First-principles data

When an H atom (neighbours Zn at 1.72 Å (which has 3 O), In at 2.06 Å (4 O), In at 2.28 Å (5 O); nearest O at 2.63 and 2.79 Å) at an O vacancy holding two H (charge +2; as one H on metal and a hydroxyl; the missing O was bonded to 3 In and 1 Zn; nearest metals Zn at 1.9 Å, In at 2.0 Å, In at 2.3 Å, In at 2.9 Å and Zn at 3.7 Å) in amorphous In-Ga-Zn-O (In:Ga:Zn = 1:1:2) is calculated with HSE06 on r²SCAN geometries (remark: such values missed their lab check, which had only other elements; a learned potential made the glass), the quadrupole coupling C_Q of ²H is -0.034 MHz and the field-gradient asymmetry η is 0.85.